Simulation summary

crystal, space group, system, functional, remark, result
missing Ge atom close to the HfO₂/Ge(001) heterointerface, -, "1.8 Å into the Ge from interface 1, the upper (001) face of Ge against HfO2, at a site bonded to 4 Ge", DFT-HSE06, one site in one model; the defect moves or rebonds away from this site, "net spin moment (charge state +4) 0.00 μB; shortest distance across the vacancy, Ge-Ge (charge state +4) 3.35 Å"
non-crystalline In-Ga oxide of metal composition In:Ga = 1:5, -, "Ga atom (bonded to 4 O; to 5 O without the defect; 2.30 Å from the defect) at an O vacancy (charge 0; the missing O was bonded to 3 Ga; nearest metals Ga at 1.5 Å, Ga at 1.6 Å, Ga at 2.3 Å, In at 3.5 Å and Ga at 3.7 Å)", DFT-r2SCAN, such values missed their lab check; a learned potential made the glass, quadrupole coupling C_Q of ⁷¹Ga 23.6 MHz; field-gradient asymmetry η 0.64
clean Ir(111), -, "band of the antisymmetric Mo-O stretch of O bonded to Ir and Mo (one mode per cell) at the reacting site after the step MoO2Cl2 → MoO2Cl* + Cl*, 1.0 nm² cell", rev-vdW-DF2, such values missed their lab check in r2SCAN+rVV10; the product may have lower forms, harmonic wavenumber 762 cm-1
2H-WS2, P63/mmc, "vacancy of W next to interstitial H, 2H polytype, at the measured lattice, charge -1, Cs symmetry, local vibrational mode: the highest of 3, mainly a stretch of S-H", DFT-r2SCAN, the ground state's spin is unsure, harmonic wavenumber 2568 cm-1; harmonic wavenumber (D in place of the defect's H) 1843 cm-1; harmonic wavenumber (³⁴S in place of ³²S at an S 1.35 Å from the defect's H) 2566 cm-1